compound & symmetry & case & functional & remark & result \\
\hline
CaAuZnSi2 & I-4m2 & (001) surface, ending in half a plane of AuZn over Si & r²SCAN & - & surface formation energy 1.3 J m-2 \\
Sr$_{2}$P$_{2}$S$_{6}$(011) surface & #14 & terminated by SrS over 2 S, from the bulk band edges & HSE & - & ionization potential 6.2 eV \\
CuGa$_{2}$AsTe$_{2}$ & #119 & small hole polaron & r²SCAN+rVV10 & no self-trapped carrier was found & polaron stabilization energy 0.00 eV \\
C14 Laves phase MgZn$_{2}$(10$\bar{1}$0) surface & - & terminated by Mg$_{2}$Zn over 2 Zn & r²SCAN & - & surface formation energy 0.9 J m-2 \\